Computed values

With vdW-DF2, we obtain for W(110) with adsorbed BCl₃ and no other surface species or termination layer (undissociated, 0.88 molecules/nm²) (remark: at best metastable, as a reacted form is lower in r2SCAN+rVV10) a closest bonding distance of adsorbate B to surface W of 2.43 Å.

With r2SCAN meta-GGA, we obtain for Ge dopant at an Si lattice site, 1/2⟨110⟩{001} Lomer edge dislocation, in Si (silicon) in #227 (Burgers vector 1/2⟨110⟩, line along ⟨110⟩, glide plane (001), core structure: 5/7 ring, one defect per 15.4 Å of line) (remark: the crystal between the cell's cores is strongly sheared) a nearest-neighbor distance of Ge at the dislocation core, charge state 0 of 2.46 Å, a Löwdin atomic charge of Ge at the dislocation core (defect charge state 0) of -0.06 e, a distance from the dislocation core center to the most stable site, q = 0 of 3.1 Å and a Voronoi excess volume, before segregation, of its most favourable core site at charge 0 of 20.7 %.

Calculations on one CO2 molecule in phosphosilicate glass with one P to eight Si (modelled as Si32P4O74) with transition-state theory on r2SCAN on r2SCAN+rVV10 geometries (remark: not checked against measurements; the glass is a bond-switching model; may hold only below about 10^4 Pa; uncertain by an order of magnitude or more; a real film may be far more permeable; in some cells what the saddle joins is unconfirmed, or the barrier is only a lower bound for its path) yield a log₁₀[P/(mol m⁻¹ s⁻¹ Pa⁻¹)] for the dilute gas at 25 °C, 5-cell median of -34.0.

With r2SCAN+rVV10, we obtain for HfO₂, o-phase, Pbca, antipolar (in-plane lattice fixed to the polar phase's (111) plane at -3% biaxial strain, most stable orientation of this phase) (remark: not checked against measurements) a ΔE vs. polar Pca21 film of -29.8 meV per formula unit.

Calculations on an O atom (bonded to 1 In and 2 Ga; to 2 Ga and 1 Zn without the defect; 2.66 Å from the defect) at interstitial H (charge +1; as a hydroxyl; nearest metals Ga at 2.4 Å, Zn at 2.4 Å, Zn at 2.6 Å, Zn at 2.9 Å and Zn at 3.2 Å) in non-crystalline InGaZnO₄ formed by cooling at 270 kelvin per picosecond with HSE06 on r2SCAN geometries (remark: such values missed their lab check; a learned potential made the glass) yield a C_Q(¹⁷O) of 5.14 MHz.

With scalar-relativistic r2SCAN, we obtain for a two-atom system of uncharged Ge and Os in free space (lowest electronic state found, unrestricted calculation) a net number of unpaired spins at a separation of 0.35 Å of 2, a net number of unpaired spins at a separation of 0.4 Å of 2, a net number of unpaired spins at a separation of 0.45 Å of 2, a net number of unpaired spins at a separation of 0.5 Å of 0.00, a net number of unpaired spins at a separation of 0.6 Å of 0.00 and a net number of unpaired spins at a separation of 0.7 Å of 0.00.

Calculations on breakdown of CH₂NH already adsorbed on Al/Co-terminated CoAl(110) into CH₂* and NH* with harmonic transition-state theory on rev-vdW-DF2 (remark: this method missed its lab check on barriers) yield a base-10 logarithm of the forward reaction rate constant in s⁻¹ at 200 °C of 2.4, a base-10 logarithm of the forward reaction rate constant in s⁻¹ at 300 °C of 4.3, a base-10 logarithm of the forward reaction rate constant in s⁻¹ at 400 °C of 5.7, a 300 °C reverse rate constant per site at unit coverages, log10(k/s⁻¹) of 1.6 and a log10 γ at 300 °C, γ = reaction probability per gas-surface collision of 0.0.

Calculations on C15 CaPd2 in Fd-3m (r2SCAN structure) with r2SCAN + Boltzmann transport with a constant mean free path (remark: this method missed its lab check; the bands' parts of the mean Hall coefficient nearly cancel, so unequal scattering could change even its sign) yield an apparent carrier concentration from the magnitude of the mean Hall coefficient at 295 K of 6.18 ×10²² cm⁻³ and a Hall mobility per nanometre of carrier mean free path (T = 295 K) of 0.631 cm²/(V s).

Calculations on the dissociative attachment process e + AsF₂Br → F + AsFBr⁻ in the gas phase with r2SCAN-D4//ωB97X-D3(BJ) (remark: not checked against measurements; a ground state's spin is unsure) yield a thermochemical threshold E_th(0 K) of 3.27 eV.

With GGA-PBEsol, we obtain for polar orthorhombic (Pca21) Hf₀.₅Zr₀.₅O₂ with Sm on 6.25% of the cation sites and compensating vacancies on 1.56% of the O sites (fully relaxed, single Hf₁₅Zr₁₅Sm₂O₆₃ SQS) (remark: not checked against measurements) a mean electronic dielectric constant of 5.27.

With ωB97M-V//ωB97X-D3(BJ), we obtain for the gas-phase dissociation ZnEt(NCO)⁺ → ZnEt + NCO⁺ (remark: not checked against measurements) a dissociation energy at 0 K of 6.58 eV.

Calculations on V_O defect in amorphous In-Ga-Zn oxide, In/Ga/Zn = 2/1/3 (sample #3, 162 atoms) with HSE06 (relaxed in HSE06) + transition-state theory with r2SCAN prefactors (remark: a learned potential made the glass; not checked against measurements; a lower path may be missing) yield an activation energy of diffusion for the defect in the +2 charge state, 100–400 °C of 1.41 eV and a common logarithm of the pre-exponential diffusion constant D₀ in cm² s⁻¹, charge state +2, 100 to 400 °C of -0.8.

Calculations on an isolated pair of neutral Ti and Cs atoms (lowest electronic state found, relative to the separate atoms) with scalar-relativistic ωB97M-V (remark: not checked against measurements) yield an interaction energy ΔE_int at 2.2 Å of 1.991 eV, an interaction energy ΔE_int at 2.4 Å of 0.886 eV, an interaction energy ΔE_int at 2.6 Å of 0.314 eV and an interaction energy ΔE_int at 2.8 Å of -0.030 eV.

With transition-state theory on optB88-vdW//r2SCAN+rVV10, we obtain for 1-hexene adsorbed on amorphous SiO₂ with 4.1×10¹⁴ OH/cm² (slab cell with a surface area of 1.45 nm²) (remark: not checked against measurements; one patch of a glass that a learned potential made; the slab has a lower form) an Arrhenius activation energy E_a,des for desorption of the intact molecule, T = 250 °C of 0.86 eV, a log10 of the rate coefficient for molecular desorption in s⁻¹ at 150 °C of 7.1, a log10 of the rate coefficient for molecular desorption in s⁻¹ at 250 °C of 9.0, a log10 of the rate coefficient for molecular desorption in s⁻¹ at 350 °C of 10.4 and a log10 of the rate coefficient for molecular desorption in s⁻¹ at 450 °C of 11.3.

With a mean-field microkinetic model on RPBE//rev-vdW-DF2 (worse than guessing on published processes), we obtain for thermal atomic layer deposition of rhodium from Rh(cod)Cp and HCHO on the Rh(111) surface (doses: 10 Pa for 2 s then 100 Pa for 10 s, with 5 s purges, cod: 1,5-cyclooctadiene) (remark: this model missed its lab check; the model has no sink for the precursor's carbon, so any that stays limits growth; no growth of Rh; that may be false, as this functional puts deposition too far uphill) a net GPC (Rh, 100 °C) of 0.00 atoms/nm², a net GPC (Rh, 200 °C) of 0.00 atoms/nm², a net GPC (Rh, 300 °C) of 0.00 atoms/nm² and a net GPC (Rh, 400 °C) of 0.00 atoms/nm².

With ωB97M-V//ωB97X-D3(BJ), we obtain for the gas-phase dissociation Zn(allyl)2⁻ (rearranged) → Zn(allyl) + allyl⁻ (remark: not checked against measurements) a dissociation energy at 0 K of 1.89 eV.